Computed values

Formula; Space group; System; Functional; Result; observed
ZrSSe; C2/m; freestanding sheet, 1-layer; r2SCAN+D3(BJ); E_vac − E_VBM 6.2 eV; -
AuAlC2N4; C2/m; -; PBE; "cell length a 9.773 angstrom; b lattice parameter 3.162 angstrom; lattice parameter c 6.399 angstrom; conventional unit-cell parameter β 93.78 °"; -
SnGe2Te3; Cm; (010) slab, film thickness 8.6 Å; PBE; CBM depth below vacuum 4.1 eV; -
SnSe2 (stannic selenide); I-42d; (110) slab, film thickness 10.2 Å; PBE+D3; CBM depth below vacuum 4.8 eV; SnSe2 (P-3m1): electron affinity 5.18 eV (n-type)